Simulation summary

Hf2Cu2Ga3 in Cmcm by r²SCAN => volume 15.9 Å³ per atom
CdBeGe<sub>2</sub>N<sub>4</sub>(121) slab in I-4 by r²SCAN (remark: may be polar) => surface energy per unit area 1.76 J/m^2
Sc<sub>5</sub>Ge<sub>4</sub>(100) slab in Pnma by GGA-PBEsol => surface energy per unit area 1.38 J/m^2
Ba<sub>3</sub>IrIn(10-2) slab in P2<sub>1</sub>/c by the study of adsorption in HSE06+D4 (starting from r2SCAN's structures) => oxygen adsorption energy E<sub>ads</sub> at the HSE06-D4 level -2.09 eV, carbon adsorption energy E<sub>ads</sub> at the HSE06-D4 level 2.28 eV, E<sub>ads</sub>(C) − E<sub>ads</sub>(O) (HSE06+D4) 4.37 eV
ZrP<sub>2</sub>O<sub>6</sub>F<sub>2</sub> in P-3m1, scheme: MBD-FI, parts: layers by HSE06+TS (on r2SCAN+D4's structures) => interlayer binding energy at the HSE06+TS level 18.7 meV/Å²
NbNi2B2 in Pmmn by r²SCAN (remark: the magnetic order is undecided) => maximum magnetic moment on an individual atom 0.67 μ_B, μ_0M_s 0.00 T, magnitude of the spin polarization at the Fermi level 0.00 %, energy gain of the FM state over the most stable alternative spin configuration -1 meV per magnetic atom
CuHg<sub>2</sub>AlTe<sub>4</sub> in Pmn2<sub>1</sub> by the study of doping limits (r2SCAN+rVV10, against HSE06's band edges) => E<sub>C</sub> − E<sub>F</sub> at the n-type doping limit 0.419 eV, Fermi-level limit for hole doping, measured upward from the top of the valence band 0.03 eV
HfZrC in C2/m by r²SCAN => ΔH<sub>f</sub> -0.72 eV atom⁻¹
Ta2BeB in P21/m, (100) surface by the study of adsorption in HSE06 (starting from r2SCAN's structures) => hydrogen adsorption energy calculated with the HSE06 hybrid functional -1.373 eV
LiPdSi in P63/mmc by r²SCAN => volume 13.6 Å³ per atom
Sc<sub>2</sub>O<sub>2</sub>(TeO<sub>3</sub>) in P2<sub>1</sub>/c by HSE => theoretical band gap E<sub>g</sub> 4.95 eV
gallium-I(100) slab by the study of adsorption in HSE06+D4 (starting from r2SCAN's structures) => oxygen adsorption energy E<sub>ads</sub> at the HSE06-D4 level 0.33 eV